O interstitial in low-density amorphous InGaZnO4 (5.24 g/cm³), charge -2, as an oxide ion, with O bonded to Ga at 1.80 Å, Ga at 2.00 Å, Zn at 2.03 Å / DFT-r2SCAN (remark: a learned potential made the glass) / highest local vibrational mode frequency of the defect (harmonic, frozen host) 675 cm⁻¹ / Bader charge of that O -1.33 e